Computed values

With r²SCAN+rVV10, we obtain for Ni5GaSe2 in I4/mmm (-3% biaxial strain parallel to (001)) a volume per atom of 14.0 Å^3/atom.
With PET-OMAD-S (machine-learned potential), we obtain for MgCd2Se3 in P3m1 a volume per atom of 27.5 Å^3/atom.